Simulation summary

[Boltzmann equation in the hybrid HSE06, with Ge's mass set to 118.7] Cd2GeO4 [Imma], temperature: 300, grain: 20, mass of: Ge, mass: 118.7: HSE06 mean phonon thermal conductivity κph from the Boltzmann transport equation for 20 nm grains at 300 K with the mass of one atomic species altered = 2.38 W/(m K)